DFT results

Crystal	Symmetry	System	Theory	Remark	Electron affinity [eV]	experiment
Ca2MnTa2O8(001) slab	C2/c	outermost layer a half-occupied layer of O, subsurface a half-occupied layer of O, a half-occupied layer of O and O, from the bulk band edges	r²SCAN+U	-	2.42	-
MnTiSb2O8	Cmmm	(010) surface, ending in 2 O over MnTiSb2O4, from the bulk band edges	DFT-HSE06	-	5.34	-
AgCrHfS4(001) slab	Imma	outermost layer Ag, subsurface Cr2S4, from the bulk band edges	DFT-HSE06	-	4.43	-
SnSO4	Pnma	(001) surface, ending in 2 O over Sn and S, from the bulk band edges	r²SCAN+rVV10	-	2.56	-
2H-silver ferrite(10-10) slab	P63/mmc	outermost layer AgO2, subsurface 2 Fe, from the bulk band edges	DFT-HSE06	-	3.83	-
BaY2S4(001) slab	Pnma	outermost layer S, subsurface BaS, from the bulk band edges	r²SCAN+rVV10	-	3.73	-
BaNb8O14(110) slab	Pbam	outermost layer a half-occupied layer of Ba2O2, subsurface Nb, from the bulk band edges	DFT-r2SCAN	-	3.31	-
Sb2O5	C2/c	(100) surface, ending in O over Sb, from the bulk band edges	DFT-r2SCAN	-	6.70	-
Zr2Ni2GaBi(101) slab	I-42d	outermost layer Ni, subsurface ZrBi, Ni and ZrGa, from the bulk band edges	DFT-r2SCAN	-	3.66	-
YSeF	P21/m	(10-1) surface, ending in Se over Y (out of YSe) and Se, from the bulk band edges	DFT-r2SCAN	-	3.66	-
ST12 germanium(100) slab	-	outermost layer Ge, subsurface Ge, Ge and Ge, from the bulk band edges	DFT-r2SCAN	-	4.15	Ge (cubic, Fd-3m): electron affinity 4 eV
FeSi-type OsSi	P213	(100) surface, ending in Os over Si, from the bulk band edges	DFT-HSE06	-	3.80	-
EuDyCuS3(100) slab	Pnma	outermost layer S, subsurface Dy and S, from the bulk band edges	DFT-HSE06	4f levels left out	3.82	-
BaSr2ZnO4(100) slab	Cmcm	outermost layer BaSr2ZnO4, subsurface BaSr2ZnO4, from the bulk band edges	DFT-r2SCAN	-	0.64	-
SnGe2O6(100) slab	C2/c	outermost layer O, subsurface Sn, from the bulk band edges	DFT-r2SCAN	-	5.65	-
KTb2CuS4(001) slab	Cmcm	outermost layer S, subsurface Tb, from the bulk band edges	DFT-r2SCAN	4f levels left out	4.00	-